Compound	Space group	Method	Result
orthorhombic ZnMnGeO4	Pnma, No. 62	r2SCAN+U	mean phonon frequency (Zn) 166 cm-1; mean phonon frequency (Mn) 187 cm-1; mean phonon frequency (Ge) 293 cm-1; mean phonon frequency (O) 440 cm-1
mu-Ta7Fe6	-	r2SCAN meta-GGA	mean phonon frequency (Ta) 129 cm-1; mean phonon frequency (Fe) 231 cm-1
CaMnSnO4	Imma	r2SCAN+U	mean phonon frequency (Ca) 239 cm-1; mean phonon frequency (Mn) 184 cm-1; mean phonon frequency (Sn) 204 cm-1; mean phonon frequency (O) 410 cm-1
trigonal BaInCrF6	P3m1, No. 156	r2SCAN+U	mean phonon frequency (Ba) 84 cm-1; mean phonon frequency (In) 68 cm-1; mean phonon frequency (Cr) 337 cm-1; mean phonon frequency (F) 263 cm-1
monoclinic BaSr(CO3)2	C2/c, No. 15	r2SCAN meta-GGA	mean phonon frequency (Ba) 98 cm-1; mean phonon frequency (Sr) 140 cm-1; mean phonon frequency (C) 1004 cm-1; mean phonon frequency (O) 479 cm-1
cubic BaTaF7	Pa-3, No. 205	r2SCAN meta-GGA	mean phonon frequency (Ba) 92 cm-1; mean phonon frequency (Ta) 195 cm-1; mean phonon frequency (F) 323 cm-1
GdCuOSe	P4/nmm	r2SCAN meta-GGA	mean phonon frequency (Gd) 129 cm-1; mean phonon frequency (Cu) 91 cm-1; mean phonon frequency (O) 421 cm-1; mean phonon frequency (Se) 139 cm-1
monoclinic Ba5LaO6	C2/m, No. 12	r2SCAN meta-GGA	mean phonon frequency 173 cm-1; Debye temperature of the mean phonon frequency 333 K; widest phonon gap 12 cm-1; zero point energy 32.3 meV/atom; isochoric specific heat at 298 K 0.303 J/(g K)